First-principles data

At the HSE06 level, the (0 1 0) surface of Rb2CaZn2S4 [C2/m, No. 12] (4.0 Å thick film) shows a calculated band-gap energy of 3.50 eV.

According to r²SCAN, Te-site I in Pd7GaAs2Te2 [I4/mmm, No. 139] (sublattice concentration 1/4) has an a-axis length of 3.944 Å, a ⟨d_NN⟩ (dopant site, 5-fold coordination) of 2.798 Å and a volume change per atom of 0.622 %.